When MgHg6Te7 in R3m, #160 is calculated with AM05, the energy of formation is -0.3 eV per atom. When Ag5Ni4 in I4/mmm, #139 is calculated with PBEsol, the energy of formation is 0.1 eV per atom. When Zr2Au4Cd3 in P-3m1, #164 is calculated with PET-MAD-S 1.6 (machine-learned potential), the energy of formation is -0.4 eV per atom. We ran RPA@r2SCAN on HgSnBi2 in P4/mmm, #123 and found that its energy of formation is 0.1 eV per atom. When SnMoO4 in I41md, #109 is calculated with mBEEF (remark: doubtful: it includes the strain energy of another functional's geometry), the energy of formation is -1.9 eV per atom. We ran SG4 on ordered W0.75Mo0.25S2 in P-6m2, #187 (remark: doubtful: it includes the strain energy of another functional's geometry) and found that its energy of formation is -0.9 eV per atom. When In3AlNP3 in Amm2, #38 is calculated with r2SCAN, the energy of formation is -0.2 eV per atom. We ran LDA on InAlTe2 in R-3m (remark: doubtful: it includes the strain energy of another functional's geometry) and found that its energy of formation is -0.3 eV per atom. When AgGaSTe in P3m1, #156 is calculated with rev-vdW-DF2, the energy of formation is 0.0 eV per atom. When cubic germanium selenide is calculated with rev-vdW-DF2, the energy of formation is -0.2 eV per atom. As measured, GeSe (Pnma) has a formation enthalpy of -50.3 kJ/mol (298.15 K, fluorine combustion calorimetry). We ran BLYP on Ba4PbO5 in I4/m, #87 (remark: doubtful: it includes the strain energy of another functional's geometry) and found that its energy of formation is -2.4 eV per atom. When Ga6AlN6Sb in R3m, #160 is calculated with PET-MAD-S 1.6 (machine-learned potential), the energy of formation is -0.6 eV per atom.